Calculated properties

DFT (LDA) gives the HfO$_2$ (100) surface (P4$_2$/nmc, no. 137) (9.0 Å thick) a calculated band gap of 3.12 eV. Experiment gives HfO2 (phase not stated) a band gap of 5.6 eV (approximate, gate dielectric).